Calculated properties

According to HSE06 hybrid DFT, a Ta–Al defect pair (Ta(Hf)–Al(Zr)) in HZO (HfZrO4) (Pc) (polar orthorhombic phase, Hf and Zr in alternate (001) planes, charge +1, spin 1/2, about C1 symmetry, nucleus: Zr with 7 O at 2.04 to 2.48 Å, 2.48 Å from the atom with the most spin) (remark: hardly checked against measurements for such a metal; a lower, rearranged state exists; the isotropic part is numerically unsure by about 3 MHz; the isotropic part lacks core polarization) has an isotropic component of the ⁹¹Zr hyperfine tensor of 5.63 MHz.
According to HSE06 hybrid DFT, Au at the Zr position in monoclinic zirconia (charge 0, spin 1/2, about C1 symmetry, nucleus: Zr with 7 O at 2.08 to 2.18 Å, 2.08 Å from the atom with the most spin) (remark: this charge is never the stable one; the isotropic part is numerically unsure by about 3 MHz; the isotropic part lacks core polarization) has an isotropic component of the ⁹¹Zr hyperfine tensor of 13.6 MHz.